Compound	Symmetry	Method	Colour CIELAB (L*)	Colour CIELAB (a*)	Colour CIELAB (b*)	Colour CIELAB (C*)
TiCuP2	P4/nmm	DFT-r2SCAN	79	-1	5	5
Zn₁₅Pd₂Mg₂	R3̄m	DFT-r2SCAN	89	0.00	1	1
Sn₃GaAu₄La₂	P4̄m2	DFT-r2SCAN	79	1	2	2
Cu₁₁Ca₃	Immm	DFT-r2SCAN	82	5	4	6
Cu₅Sc₆Si	Cmmm	DFT-r2SCAN	70	3	5	6
Pt₉Ca₂Ba	R3̄m	DFT-r2SCAN	83	-2	7	7
kuramite SnCu₃S₄	-	DFT-r2SCAN	54	2	2	3
Ga₈AuMg₂	P4/mmm	DFT-r2SCAN	93	0.00	-1	1
RuTaS₄	Amm2	r2SCAN+rVV10	70	-5	7	9
CuPSe2	Pnma	DFT-r2SCAN	62	5	2	5
ZnNi₄Sr₂As₃	P4̄m2	DFT-r2SCAN	77	2	14	14
ThPo₂Cl₂	C2/m	r2SCAN+rVV10	64	6	7	9
Ni₈La₃Ca	R3m	DFT-r2SCAN	78	1	-2	3
Zn₅Ag₄Ti	P4/mmm	DFT-r2SCAN	85	-3	4	5
Ga₃AuBa₂	Fmmm	DFT-r2SCAN	75	6	15	16
Rh₆WNb	P6̄m2	DFT-r2SCAN	84	1	-4	4
TlSb	C2/m	r2SCAN+rVV10	81	-1	-2	2
AlZn₂Sc	Amm2	DFT-r2SCAN	81	-3	3	5
Ga₆Sc₂Ca	Immm	DFT-r2SCAN	79	-1	-2	2
Ag2SnSbSe4	I4/mmm	r2SCAN+rVV10	80	-1	4	4
BiGaSr	Pnma	r2SCAN+rVV10	75	0.00	-2	2
GaCu₂Sr₂	C2/c	DFT-r2SCAN	84	-2	7	7
InIrLa	Pnma	DFT-r2SCAN	77	-2	1	3
GaCu₂Ca₅	I4/mcm	DFT-r2SCAN	84	-1	2	2